Simulation summary

3C-SiC in F-43m, Ni on Si's site, net spin 1 μB at charge +1 and 2 μB at charge 0; r2SCAN (remark: such energies were too low in their lab check); vertical photoluminescence energy for electron capture at charge +1: 1.07 eV; Franck-Condon photoionization energy for electron release from charge 0: 1.53 eV; vertical luminescence energy for valence-band hole capture, initial defect charge 0: 0.20 eV; optical ionization energy (vertical) for hole detrapping from charge +1: 0.65 eV
monoclinic hafnium oxide, Pb substituting for Hf, total magnetic moment 0 μB for q = 0 and 1 μB for q = -1; DD-r2SCAN (remark: one charge is never the lowest (negative U); such values missed their lab check); vertical photoluminescence energy for electron capture at charge 0: 1.52 eV; Franck-Condon photoionization energy for electron release from charge -1: 3.98 eV
gallium nitride, missing Ga atom next to As substituting for N, total magnetic moment 0 μB for q = -1 and 1 μB for q = -2; DD-r2SCAN (remark: the same atoms are lower as another defect; a lower electronic state was found; one charge is never the lowest (negative U); such values missed their lab check); vertical photoluminescence energy for electron capture at charge -1: 0.49 eV; Franck-Condon photoionization energy for electron release from charge -2: 1.69 eV; vertical luminescence energy for valence-band hole capture, initial defect charge -2: 2.00 eV; optical ionization energy (vertical) for hole detrapping from charge -1: 3.20 eV
bixbyite In2O3 in Ia-3, Mo on In's site, on the In site with 6 O neighbours at a mean 2.19 Å, net spin 0 μB at charge +3 and 1 μB at charge +2; HISS (remark: the host also self-traps holes; such values missed their lab check); vertical luminescence energy for valence-band hole capture, initial defect charge +2: 0.81 eV; optical ionization energy (vertical) for hole detrapping from charge +3: 2.85 eV
β-gallium oxide in C2/m, monoclinic, W substituting for Ga, at the Ga site with 6 O neighbors (average distance 2.00 Å), spin moment 0 μB in the +3 charge state and 1 μB in the +2 charge state; HISS (remark: such values missed their lab check); vertical photoluminescence energy for electron capture at charge +3: 1.75 eV; Franck-Condon photoionization energy for electron release from charge +2: 4.23 eV
corundum (alumina), Cr substituting for Al, total magnetic moment 2 μB for q = +1 and 3 μB for q = 0; r2SCAN (remark: such energies were too low in their lab check); vertical photoluminescence energy for electron capture at charge +1: 4.98 eV; Franck-Condon photoionization energy for electron release from charge 0: 7.04 eV; vertical luminescence energy for valence-band hole capture, initial defect charge 0: 0.11 eV; optical ionization energy (vertical) for hole detrapping from charge +1: 2.17 eV
gallium arsenide, Ir in an interstitial position, total magnetic moment 1 μB for q = +2 and 2 μB for q = +1; HSE06 (remark: the spin is unsure; such energies were too low in their lab check); vertical photoluminescence energy for electron capture at charge +2: 1.08 eV; Franck-Condon photoionization energy for electron release from charge +1: 1.30 eV; vertical luminescence energy for valence-band hole capture, initial defect charge +1: 0.05 eV; optical ionization energy (vertical) for hole detrapping from charge +2: 0.27 eV
C-type yttrium oxide, missing O atom, total magnetic moment 1 μB for q = +1 and 0 μB for q = 0; r2SCAN (remark: the host also self-traps holes; such energies were too low in their lab check); vertical luminescence energy for valence-band hole capture, initial defect charge 0: 2.74 eV; optical ionization energy (vertical) for hole detrapping from charge +1: 4.17 eV
rutile (titanium dioxide), Ag substituting for Ti, total magnetic moment 1 μB for q = -2 and 0 μB for q = -3; DD-r2SCAN (remark: depends on the cell's size; the host also self-traps holes; such values missed their lab check); vertical luminescence energy for valence-band hole capture, initial defect charge -3: 1.11 eV; optical ionization energy (vertical) for hole detrapping from charge -2: 2.66 eV
monoclinic zirconia, Re substituting for Zr, total magnetic moment 3 μB for q = 0 and 2 μB for q = -1; DD-r2SCAN (remark: the host also self-traps holes; such values missed their lab check); vertical luminescence energy for valence-band hole capture, initial defect charge -1: 4.23 eV; optical ionization energy (vertical) for hole detrapping from charge 0: 5.85 eV
diamond-cubic Ge in Fd-3m, vacancy of Ge next to interstitial H, net spin 1 μB at charge 0 and 0 μB at charge -1; DD-r2SCAN (remark: the spin is unsure; a lower electronic state was found; such values missed their lab check); vertical photoluminescence energy for electron capture at charge 0: 0.44 eV; Franck-Condon photoionization energy for electron release from charge -1: 0.61 eV; vertical luminescence energy for valence-band hole capture, initial defect charge -1: 0.10 eV; optical ionization energy (vertical) for hole detrapping from charge 0: 0.26 eV
zinc-blende SiGe, Se substituting for Si, ordered-alloy cell, N↑ − N↓ equivalent to 1 μB with defect charge +1 and 0 μB with defect charge 0; DD-r2SCAN (remark: such values missed their lab check); vertical photoluminescence energy for electron capture at charge +1: 0.33 eV; Franck-Condon photoionization energy for electron release from charge 0: 0.38 eV; vertical luminescence energy for valence-band hole capture, initial defect charge 0: 0.72 eV; optical ionization energy (vertical) for hole detrapping from charge +1: 0.77 eV
diamond cubic Si in Fd-3m, Se on Si's site next to Se on Si's site, net spin 1 μB at charge +1 and 0 μB at charge 0; r2SCAN (remark: depends on the cell's size; such energies were too low in their lab check); vertical photoluminescence energy for electron capture at charge +1: 0.11 eV; Franck-Condon photoionization energy for electron release from charge 0: 0.13 eV; vertical luminescence energy for valence-band hole capture, initial defect charge 0: 0.64 eV; optical ionization energy (vertical) for hole detrapping from charge +1: 0.67 eV
beta-silicon nitride, N-on-Si antisite defect, total magnetic moment 0 μB for q = +1 and 1 μB for q = 0; HISS (remark: a lower electronic state was found; such values missed their lab check); vertical photoluminescence energy for electron capture at charge +1: 2.02 eV; Franck-Condon photoionization energy for electron release from charge 0: 6.46 eV; vertical luminescence energy for valence-band hole capture, initial defect charge 0: 0.16 eV; optical ionization energy (vertical) for hole detrapping from charge +1: 4.61 eV
alpha-quartz SiO2 in P3221, interstitial H next to interstitial O, net spin 0 μB at charge +1 and 1 μB at charge 0, in a metastable form at charge 0; HSE06 (remark: a lower electronic state was found; such energies were too low in their lab check); vertical photoluminescence energy for electron capture at charge +1: 0.33 eV; optical ionization energy (vertical) for hole detrapping from charge +1: 7.49 eV
wurtzite AlN in P63mc, Be on Al's site next to a vacancy of Al, net spin 0 μB at charge -2 and 1 μB at charge -3; HISS (remark: the spin is unsure; may be a broken-symmetry spin state; the pair isn't bound at some charges; such values missed their lab check); vertical photoluminescence energy for electron capture at charge -2: 2.35 eV; Franck-Condon photoionization energy for electron release from charge -3: 4.17 eV; vertical luminescence energy for valence-band hole capture, initial defect charge -3: 2.45 eV; optical ionization energy (vertical) for hole detrapping from charge -2: 4.26 eV
zircon-type hafnium silicate, missing Hf atom, total magnetic moment 1 μB for q = +1 and 0 μB for q = 0; DD-r2SCAN (remark: such values missed their lab check); vertical photoluminescence energy for electron capture at charge +1: 5.15 eV; Franck-Condon photoionization energy for electron release from charge 0: 8.26 eV; vertical luminescence energy for valence-band hole capture, initial defect charge 0: 0.32 eV; optical ionization energy (vertical) for hole detrapping from charge +1: 3.43 eV
IGZO in P2/m, monoclinic, Zn-on-Ga antisite defect, ordered cation arrangement, net magnetization 1 μB (q = 0), 0 μB (q = -1); HSE06 (remark: such energies were too low in their lab check); vertical photoluminescence energy for electron capture at charge 0: 1.33 eV; Franck-Condon photoionization energy for electron release from charge -1: 3.01 eV; optical ionization energy (vertical) for hole detrapping from charge 0: 1.69 eV
HZO in Pc, monoclinic, Pt substituting for Hf, total magnetic moment 1 μB for q = +1 and 0 μB for q = 0; HISS (remark: such values missed their lab check); vertical photoluminescence energy for electron capture at charge +1: 3.88 eV; Franck-Condon photoionization energy for electron release from charge 0: 6.17 eV
gallium phosphide, Ru substituting for Ga, total magnetic moment 1 μB for q = 0 and 2 μB for q = -1; HISS (remark: the spin is unsure; such values missed their lab check); vertical photoluminescence energy for electron capture at charge 0: 0.85 eV; Franck-Condon photoionization energy for electron release from charge -1: 1.29 eV; vertical luminescence energy for valence-band hole capture, initial defect charge -1: 1.25 eV; optical ionization energy (vertical) for hole detrapping from charge 0: 1.69 eV